DFT results

PET-OMat-S (machine-learned potential) run on In8Al2P8BiSb (Pm) finished: formation energy = -0.2 eV atom⁻¹